Computed values

Compound; Symmetry; Functional; Remark; Result; measured
PtSeO3; P21/m; r2SCAN+rVV10; -; "elastic constant C44 43.7 GPa; elastic constant C55 21.4 GPa; elastic constant C66 34.6 GPa; elastic constant C15 -3.9 GPa; elastic constant C25 -0.9 GPa; elastic constant C35 12.8 GPa"; -
Tl2Nb3Br9; C2/m; r2SCAN+rVV10; -; elastic constant C46 -0.8 GPa; -
LaRhGa2Si; Imm2; r²SCAN; -; "elastic constant C11 162 GPa; elastic constant C12 70.6 GPa; elastic constant C13 87.5 GPa; elastic constant C22 168 GPa; elastic constant C23 86.9 GPa; elastic constant C33 163 GPa"; -
CaMo3O(PO4)3; P21/m; r2SCAN+U; -; elastic constant C46 -1.3 GPa; -
Zr4AuZn5; C2/m; r²SCAN; -; "elastic constant C11 162 GPa; elastic constant C12 104 GPa; elastic constant C13 74.6 GPa; elastic constant C22 193 GPa; elastic constant C23 70.1 GPa; elastic constant C33 206 GPa"; -
PrCu2Ge2; I4/mmm; r²SCAN; -; "elastic constant C11 192 GPa; elastic constant C12 48.9 GPa; elastic constant C13 75.7 GPa; elastic constant C33 166 GPa; elastic constant C44 68.8 GPa; elastic constant C66 54.5 GPa"; -
Ba4Au3Ge20; Pm-3n; r²SCAN; -; "elastic constant C11 98.9 GPa; elastic constant C12 49.4 GPa; elastic constant C44 34.8 GPa"; -
Y5Sn3S; P63/mcm; r²SCAN; -; "elastic constant C11 164 GPa; elastic constant C12 41.8 GPa; elastic constant C13 34.6 GPa; elastic constant C33 118 GPa; elastic constant C44 48.1 GPa"; -
ScMg5Pd4; P4/mmm; r²SCAN; -; "elastic constant C11 104 GPa; elastic constant C12 83.5 GPa; elastic constant C13 68.8 GPa; elastic constant C33 101 GPa; elastic constant C44 55.2 GPa; elastic constant C66 54.9 GPa"; -
VMo2Si; Ama2; r²SCAN; -; "elastic constant C44 163 GPa; elastic constant C55 126 GPa; elastic constant C66 128 GPa"; -
Mg4Ir2SnGe; P-6m2; r²SCAN; -; "elastic constant C11 220 GPa; elastic constant C12 118 GPa; elastic constant C13 46.8 GPa; elastic constant C33 147 GPa; elastic constant C44 51.8 GPa"; -
YScO3; R-3; r²SCAN; -; "elastic constant C11 292 GPa; elastic constant C12 145 GPa; elastic constant C13 104 GPa; elastic constant C33 223 GPa; elastic constant C44 75.5 GPa; elastic constant C14 9.0 GPa"; -
zinc-blende GaAs; -; r²SCAN; -; "elastic constant C11 117 GPa; elastic constant C12 50.0 GPa; elastic constant C44 60.4 GPa"; C11 = 122.1 GPa (zincblende), C12 = 53.8 GPa (cubic, single crystal), C44 = 59.5 GPa (zinc blende, single crystal, 300 K)
Co4ZnGa11; P2/m; r²SCAN; -; elastic constant C46 0.6 GPa; -
Ir2GaB; Cmcm; r²SCAN; elastically unstable; "elastic constant C11 447 GPa; elastic constant C12 215 GPa; elastic constant C13 127 GPa; elastic constant C22 352 GPa; elastic constant C23 160 GPa; elastic constant C33 567 GPa"; -
Ba2Mg3Ga2; C2/m; r²SCAN; -; "elastic constant C11 52.5 GPa; elastic constant C12 23.0 GPa; elastic constant C13 13.1 GPa; elastic constant C22 59.0 GPa; elastic constant C23 16.5 GPa; elastic constant C33 51.9 GPa"; -
Ba2CuSn3; Fmmm; r²SCAN; -; "elastic constant C44 23.2 GPa; elastic constant C55 32.3 GPa; elastic constant C66 24.1 GPa"; -
La3PN; P21/m; r2SCAN+rVV10; -; elastic constant C46 -3.2 GPa; -
Sr2YNi2AlO7; Ima2; r2SCAN+U; -; "elastic constant C11 205 GPa; elastic constant C12 66.8 GPa; elastic constant C13 58.7 GPa; elastic constant C22 231 GPa; elastic constant C23 64.1 GPa; elastic constant C33 261 GPa"; -
Co2VSe4; C2/m; r²SCAN; -; elastic constant C46 -1.5 GPa; -
Ti2MnIr2AuAl2; P-4m2; r²SCAN; -; "elastic constant C11 347 GPa; elastic constant C12 119 GPa; elastic constant C13 176 GPa; elastic constant C33 286 GPa; elastic constant C44 123 GPa; elastic constant C66 64.4 GPa"; -
SrIrF6·2H2O; P21/c; r²SCAN; -; "elastic constant C11 41.0 GPa; elastic constant C12 15.6 GPa; elastic constant C13 10.9 GPa; elastic constant C22 38.3 GPa; elastic constant C23 26.8 GPa; elastic constant C33 39.7 GPa"; -
CuScZrSe4; Imma; r²SCAN; -; "elastic constant C44 35.8 GPa; elastic constant C55 35.5 GPa; elastic constant C66 22.3 GPa"; -
Ba3In4Ge2; C2/m; r²SCAN; -; "elastic constant C44 26.4 GPa; elastic constant C55 19.1 GPa; elastic constant C66 31.0 GPa; elastic constant C15 -9.6 GPa; elastic constant C25 -3.7 GPa; elastic constant C35 -8.9 GPa"; -
Ba4Mg3In2; C2/m; r²SCAN; -; "elastic constant C11 19.2 GPa; elastic constant C12 13.2 GPa; elastic constant C13 11.6 GPa; elastic constant C22 39.0 GPa; elastic constant C23 15.5 GPa; elastic constant C33 27.0 GPa"; -
(H3O)AsF6; P-1; r2SCAN+rVV10; -; "elastic constant C44 15.0 GPa; elastic constant C55 12.8 GPa; elastic constant C66 20.6 GPa; elastic constant C14 -1.9 GPa; elastic constant C15 -2.2 GPa; elastic constant C16 8.7 GPa"; -
LaCu3; R-3m; r²SCAN; -; "elastic constant C11 148 GPa; elastic constant C12 66.3 GPa; elastic constant C13 52.0 GPa; elastic constant C33 116 GPa; elastic constant C44 17.6 GPa; elastic constant C14 8.7 GPa"; -
Y2TaRu3; Cmmm; r²SCAN; -; "elastic constant C11 257 GPa; elastic constant C12 135 GPa; elastic constant C13 88.9 GPa; elastic constant C22 255 GPa; elastic constant C23 88.3 GPa; elastic constant C33 278 GPa"; -
Sr2Ge2Bi; Cmmm; r2SCAN+rVV10; -; "elastic constant C44 13.9 GPa; elastic constant C55 33.3 GPa; elastic constant C66 6.9 GPa"; -
Sc2MgCSb; P4/mmm; r²SCAN; -; "elastic constant C11 212 GPa; elastic constant C12 44.2 GPa; elastic constant C13 47.8 GPa; elastic constant C33 182 GPa; elastic constant C44 76.7 GPa; elastic constant C66 72.8 GPa"; -
Ca2MgAg3Sn4; P-4m2; r²SCAN; -; "elastic constant C11 69.2 GPa; elastic constant C12 56.4 GPa; elastic constant C13 40.0 GPa; elastic constant C33 113 GPa; elastic constant C44 23.8 GPa; elastic constant C66 27.7 GPa"; -
MnV2S4; C2/m; r²SCAN; -; elastic constant C46 -3.8 GPa; -